Crystal  Symmetry  System  Functional  Remark  Result
Ga7Hg  Fm-3m, #225  -  HSE12  doubtful: the k-mesh, or the interpolation on it, may be too coarse  DOS near EF (about ±0.2 eV) 0.262 states/eV per atom
HfSn3Zr4N2  Fmmm  -  HSE06  -  DOS near EF (about ±0.2 eV) 0.565 states/eV per atom
In2TeSe  P4mm, #99  -  r²SCAN  -  DOS near EF (about ±0.2 eV) 0.410 states/eV per atom; Fermi velocity averaged over the Fermi surface 8.783 10⁵ m/s; Drude plasma energy ħω_p averaged over directions 5.756 eV; free-carrier plasma energy in the ab plane 6.312 eV; ħω_p,c 4.440 eV; bulk resistivity × MFP, directional mean 14.29 10⁻¹⁶ Ω m²
CoCsS2  Immm, #71  -  r²SCAN  -  DOS near EF (about ±0.2 eV) 0.407 states/eV per atom; spin polarization near EF 55.65 %; maximum atom-resolved spin moment 2.521 μB
Hf2ZrTaSi2  Fmm2  -  optB86b-vdW  -  DOS near EF (about ±0.2 eV) 0.419 states/eV per atom
Sn2Ru2LaSr  P4mm, #99  -  HSE06  -  DOS near EF (about ±0.2 eV) 0.596 states/eV per atom
Zn2Ag2Ca  I4/mmm, #139  -  PBEsol  -  DOS near EF (about ±0.2 eV) 0.442 states/eV per atom; GH 18.65 GPa; Hill-averaged Young's modulus 51.24 GPa; single-crystal elastic constant C11 73.78 GPa; single-crystal elastic constant C12 57.06 GPa; single-crystal elastic constant C13 65.76 GPa
AgTiZr2  P4/mmm, #123  keeping the Zr2TiCu lattice  r²SCAN  -  DOS near EF (about ±0.2 eV) 0.788 states/eV per atom
MgYZn2Pb  I-4m2  -  WC  -  DOS near EF (about ±0.2 eV) 0.253 states/eV per atom
InAu3Sc4  R-3m, #166  under 3 GPa  rMS-RPBEl  -  DOS near EF (about ±0.2 eV) 0.644 states/eV per atom
CdGaZn2Li  I-4m2, #119  -  HISS  doubtful: it relaxed to a cell whose proportions differ from the given one's by over 8%  DOS near EF (about ±0.2 eV) 0.402 states/eV per atom
AuPd2RhMg4  R-3m, #166  -  TM  -  DOS near EF (about ±0.2 eV) 0.427 states/eV per atom
Zr4N  Cmmm, #65  -  HSE12s  -  DOS near EF (about ±0.2 eV) 0.370 states/eV per atom
Cu3Si2  R-3m  -  r²SCAN  -  DOS near EF (about ±0.2 eV) 0.250 states/eV per atom
Al4Ni3Fe  P4/mmm, #123  (100) in-plane biaxial strain of +1.2%  PBEsol  -  DOS near EF (about ±0.2 eV) 0.592 states/eV per atom; strain energy Es 2.786 meV per atom; mean in-plane normal stress in the tension-positive convention 3.088 GPa
Mo2P3  P-6m2, #187  (0001) in-plane biaxial strain of +0.75%  r²SCAN  -  DOS near EF (about ±0.2 eV) 0.189 states/eV per atom; strain energy Es 1.566 meV per atom; mean in-plane normal stress in the tension-positive convention 2.087 GPa
Hg4SiGe3  R3m, #160  keeping the Sn4SiGe3 lattice  PBEsol  -  DOS near EF (about ±0.2 eV) 0.349 states/eV per atom
Rh3Ti2Y  P4/mmm, #123  keeping the YHf2Rh3 lattice  HISS+SOC  doubtful  DOS near EF (about ±0.2 eV) 0.271 states/eV per atom
Al2CuAg  I4/mmm, #139  keeping the AgCuZn2 lattice  r²SCAN  -  DOS near EF (about ±0.2 eV) 0.348 states/eV per atom; Fermi velocity averaged over the Fermi surface 8.647 10⁵ m/s; Drude plasma energy ħω_p averaged over directions 7.962 eV; free-carrier plasma energy in the ab plane 7.721 eV; ħω_p,c 8.424 eV; bulk resistivity × MFP, directional mean 8.250 10⁻¹⁶ Ω m²
CuZnIn2  P63/mmc  -  r²SCAN  -  DOS near EF (about ±0.2 eV) 0.335 states/eV per atom
Lu2SbTe  R3m, #160  -  optB88-vdW  -  DOS near EF (about ±0.2 eV) 0.596 states/eV per atom; Fermi velocity averaged over the Fermi surface 3.562 10⁵ m/s
Ti2TaHfN4  I4/mmm, #139  keeping the HfZrTi2N4 lattice  LDA  -  DOS near EF (about ±0.2 eV) 0.446 states/eV per atom
PtNb2  I4/mcm, #140  (001) in-plane biaxial strain of +1.6%  HSE06  -  DOS near EF (about ±0.2 eV) 0.660 states/eV per atom; strain energy Es 12.96 meV per atom; mean in-plane normal stress in the tension-positive convention 7.258 GPa
Hf5Si  R32, #155  -  LDA  -  DOS near EF (about ±0.2 eV) 0.715 states/eV per atom